First-principles data

Within r2SCAN+U, LiCdVO$_{4}$(010) surface in #63 is found to have an IP of 7.67 eV.
Sr16Y7InTa8O48 in I4/m was studied in r²SCAN, where its density equals 6.43 g/cm³, its E$_{compound}$ − E$_{competing}$ phases equals 15 meV/atom and its cohesive energy (E$_{coh}$) equals 6.62 eV atom⁻¹.
Within r2SCAN+rVV10, the (301) surface of SrNd2Se4 in I-42d is found to have an E$_{surf}$ of 0.86 J/m2.
Nb$_{21}$S$_{8}$(110) surface in #87 was studied in r2SCAN+rVV10, where its work function φ equals 3.84 eV.
Within r²SCAN, SrBiO2Cl in Cmcm is found to have a bulk modulus of 46 GPa.
Cd16MnSi15N32 in P1 was studied in r²SCAN, where its volume equals 11.9 Å³ per atom.
Within r2SCAN+rVV10, ScTe(20$\bar{2}$3) surface in #194 (remark: perhaps lowered by a distortion) is found to have an E$_{surf}$ of 0.87 J/m2.
Within r²SCAN, NiCoAs$_{2}$S$_{2}$(001) surface in #4 is found to have a r²SCAN adsorption energy E$_{ads}$ of molecularly adsorbed NH$_{3}$ of -0.99 eV.